First-principles data

At the HISS level, an N vacancy near the interface of SiO2 on GaN(1-100) (1.7 Å into the GaN from interface 1, at a site bonded to 4 Ga) (remark: one site in one model; one charge is only metastable; the defect moves or rebonds away from this site; the same calculation in HSE06 missed its lab check) shows a transition level above valence band of GaN (+1/0) of 4.52 eV.